Computed values

Ge(110):H, neutral Se atom on Ge's site, 1.36 nm² surface cell by r2SCAN+rVV10 (remark: includes a rearrangement of the surface) → mean length of the Se atom's bonds to the host (in the second atomic layer) 2.52 Å